Calculated properties

monoclinic ZrO2 (P21/c), Tc on Zr's site, charge -1, spin 1, about C1 symmetry, nucleus: O with 3 Zr at 2.09 to 2.16 Å, 2.71 Å from the atom with the most spin by DFT-HSE06 => PAW-sphere p spin population of the atom 0.024 electrons
boron nitride (BN) (F-43m), Mg substitutional on B (Mg(B)), charge 0, spin 1/2, about C3v symmetry, nucleus: N with 3 B at 1.53 Å and 1 Mg at 1.87 Å, with the most spin by DFT-HSE06 => PAW-sphere p spin population of the atom 0.327 electrons
gallium(III) nitride (GaN), Fe–Sn complex (Fe(Ga)–Sn(Ga)), charge 0, spin 2, about Cs symmetry, nucleus: N with 2 Ga at 1.92 Å, 1 Sn at 2.00 Å and 1 Fe at 2.10 Å, 2.1 Å from the atom with the most spin by DFT-HSE06 => PAW-sphere p spin population of the atom 0.019 electrons
alpha-quartz silicon dioxide, As–Sn complex (As(Si)–Sn(Si)), charge 0, spin 1/2, about C1 symmetry, nucleus: O with 1 Si at 1.63 Å and 1 As at 1.83 Å, 1.83 Å from the atom with the most spin by DFT-HSE06 (remark: this charge is never the stable one) => PAW-sphere p spin population of the atom 0.183 electrons